| Crystal | Case | Functional | Remark | Result |
|---|---|---|---|---|
| hydroxylated α-Al2O3(0001) with a bridging OH density of 15.3 nm⁻² | those unreacted O-H bonds that were held in place (15 per cell) around the step O-H* + MoCl5 → O-MoCl4* + HCl, A_cell = 1.4 nm² | finite-field PBEsol | not checked against measurements; the product may have lower forms; each bond is taken as a local mode | sum of the infrared intensities of their stretching vibrations after the step, for light polarized along the surface normal 124 km/mol |
| otherwise H-terminated Si(110) | those unreacted Si-H bonds that were held in place (9 per cell) around the step SiH2CH3* → SiH* + CH4(g) (at two bonded surface atoms (Si-SiH2CH3 and Si-H)), A_cell = 1.3 nm² | finite-field PBEsol | not checked against measurements; the product may have lower forms; each bond is taken as a local mode | sum of the infrared intensities of their stretching vibrations after the step, for light polarized along the surface normal 47 km/mol |
| hydroxylated monoclinic HfO2(-111) slab carrying 2.3 bridging and 2.3 terminal OH groups per square nanometer | those unreacted O-H bonds that were held in place (3 per cell) around the step O-H* + SiMe3(NMe2) → O-SiMe3* + HNMe2, A_cell = 1.3 nm² | finite-field PBEsol | not checked against measurements; the product may have lower forms; each bond is taken as a local mode | sum of the infrared intensities of their stretching vibrations after the step, for light polarized along the surface normal 41 km/mol |
| β-Si3N4(0001) functionalized with NH2 at 6.0/nm² and NH at 6.0/nm² | those unreacted N-H bonds that were held in place (21 per cell) around the step N-H* + SiPh(OMe)3 → N-SiPh(OMe)2* + MeOH, A_cell = 1.5 nm² | finite-field PBEsol | not checked against measurements; each bond is taken as a local mode | total IR absorption intensity of these bonds' stretches in the step's initial state (E-field along the surface normal) 231 km/mol |
| OH-terminated α-cristobalite SiO2(101) with 4.9 single Si-OH groups per nm² | those unreacted O-H bonds that were held in place (4 per cell) around the step O-MoCl4* + BEt3 → O-MoEtCl3* + BEt2Cl (earlier: MoCl5 binds at O-H and loses Cl as HCl), A_cell = 1.6 nm² | finite-field PBEsol | not checked against measurements; the product may have lower forms; each bond is taken as a local mode | sum of the infrared intensities of their stretching vibrations after the step, for light polarized along the surface normal 31 km/mol |